First-principles data

- Sr2MnWO6 in P21/c, #14: r²SCAN+U shifted to the HSE06 gap onset of direct absorption at 1 per μm 3.29 eV, computed onset above band gap 0.21 eV, onset of direct absorption at 10 per μm 3.44 eV, direct absorption at 589 nm 0.00 per μm, efficiency of an ideal solar cell 0.5 μm thick by direct absorption 2.3 %